DFT results

crystal; symmetry; case; method; electronic density of states near the Fermi level (within about 0.4 eV) [states/eV per atom]
Cu7GaAl4; P-1; neutral Cu-on-Al antisite (next to 4 Al and 8 Cu), 24-atom cell; DFT (PBEsol); 0.234
hexagonal ordered Sr0.5Ca0.5Pd2In; P-6m2; neutral indium-on-calcium antisite, 32-atom host supercell; hybrid DFT (HSE06); 0.385